First-principles data

DFT (r2SCAN) predicts that tetragonal YNb2Ga4 [I4/mmm] has an electric field gradient V_zz at Ga of -8.32 ×10²¹ V/m², a quadrupole asymmetry parameter for gallium of 0.04, an unsigned quadrupole coupling constant (QCC) of Ga of 34.4 MHz and a highest-frequency Ga NQR line of 17.2 MHz.
r2SCAN+U predicts that BaGd2Mn2O7 [P42/mnm] has a maximum spin moment within an atomic sphere of 6.83 Bohr magnetons, a mean spin splitting ⟨ΔE_s⟩ of the filled bands (topmost 1 eV) of 0.034 eV, a mean spin splitting ⟨ΔE_s⟩ of the empty bands (lowest 1 eV) of 0.052 eV, a maximum current spin polarization of 11 % and a ΔE (lowest non-altermagnetic order minus lowest altermagnetic order) of 1.5 meV per magnetic atom.